Calculated properties

At the MACE-MPA-0 (machine-learned potential) level, Fe9SnSi2 (Immm) shows a bulk modulus B0 of 187 GPa.
At the Stillinger-Weber (force field) level, HgCd2SSe2 (P3m1) shows a bulk modulus B0 of 55 GPa.
At the PBEsol level, Cu5SnSb (P4/mmm) shows a bulk modulus B0 of 113 GPa.
At the PBEsol level, SrZnOS (strontium zinc oxysulfide) (P63mc) shows a bulk modulus B0 of 70 GPa.
According to HSE12s, KBiF4 (I41/amd) has a bulk modulus B0 of 67 GPa.
At the PBEsol level, Sn2SiGe3 (P3m1) shows a bulk modulus B0 of 59 GPa.
At the PET-MAD-S 1.6 (machine-learned potential) level, In3GaAlP5 (R3m) shows a bulk modulus B0 of 70 GPa.
According to PET-OMat-S (machine-learned potential), NbIr2Cu (I4/mmm) has a bulk modulus B0 of 246 GPa.
According to r2SCAN, InAu2Bi (Pmmn) has a bulk modulus B0 of 85 GPa.
According to HSE06+D3(BJ), AsS5F (P1) has a bulk modulus B0 of 19 GPa.
At the HSE06 level, GaSiSb (P-3m1) shows a bulk modulus B0 of 63 GPa.
According to PET-OMAD-S (machine-learned potential), HfSn2GeO8 (Cmmm) has a bulk modulus B0 of 202 GPa.
According to EAM (force field), Zr4FeNi (P4/mmm) has a bulk modulus B0 of 120 GPa.
According to PBEsol, WRuCu2 (Amm2) has a bulk modulus B0 of 249 GPa.
At the PET-MAD-S 1.6 (machine-learned potential) level, Pb2Ag2SeTeF2 (P4mm) shows a bulk modulus B0 of 55 GPa.
According to PET-MAD-S 1.6 (machine-learned potential), Cd2Zn4Se4STe (P1) has a bulk modulus B0 of 55 GPa.
According to PET-OMAD-S (machine-learned potential), Ba2TiPtO6 (Fm-3m) has a bulk modulus B0 of 175 GPa.
According to PET-OMAD-S (machine-learned potential), Ta2NbN3 (Cm) has a bulk modulus B0 of 310 GPa.
At the SevenNet-0 (machine-learned potential) level, SrBaSi (P42/mmc) shows a bulk modulus B0 of 24 GPa.
According to PET-OMAD-S (machine-learned potential), AlIn2Ga2As5 (Cm) has a bulk modulus B0 of 59 GPa.
At the PBEsol level, SiWCN (P3m1) shows a bulk modulus B0 of 262 GPa.
At the HSE06 level, Ta5Ru3 (Cmmm) shows a bulk modulus B0 of 263 GPa.
At the WC level, CaY2InS (P4/mmm) shows a bulk modulus B0 of 61 GPa.
According to PBEsol, Ti4Ag (I4/mmm) has a bulk modulus B0 of 118 GPa.
At the PET-OMat-S (machine-learned potential) level, Ga2Al2NSb3 (Cm) shows a bulk modulus B0 of 57 GPa.
According to vdW-DF2, LaAuOS (Cmme) has a bulk modulus B0 of 69 GPa.
At the PET-OMat-S (machine-learned potential) level, HgGa2PbBr4 (C2/m) shows a bulk modulus B0 of 8 GPa.
According to PBEsol, Zn3HgS3Te (Pmm2) has a bulk modulus B0 of 66 GPa.
According to PBEsol, Hf2SiN (Immm) has a bulk modulus B0 of 158 GPa.
According to PET-OMAD-S (machine-learned potential), MgSc2Al (Fm-3m) has a bulk modulus B0 of 61 GPa.
According to r2SCAN, CaYC4 (Cmmm) has a bulk modulus B0 of 91 GPa.
At the PBEsol level, Ti3TaC2 (R-3m) shows a bulk modulus B0 of 172 GPa.